crystal	space group	functional	remark	total magnetic moment per atom [μ_B/atom]
Mo9Se11	P63/m, hexagonal	r2SCAN	-	0.00
CsAcO2	P63/mmc, hexagonal	r2SCAN+rVV10	-	0.00
Ce2Be17	R-3m, rhombohedral	r2SCAN	-	0.00
ScRu3Al2	Cmmm, orthorhombic	r2SCAN	the magnetic order is undecided	0.08
Ti5Sb6	P-31c, trigonal	r2SCAN	-	0.00
CeTi7N8	Fm-3m, cubic	r2SCAN	-	0.00
ScTiO	P4/nmm, tetragonal	r2SCAN	-	0.00
BeSnO3	R-3c, rhombohedral	r2SCAN	-	0.00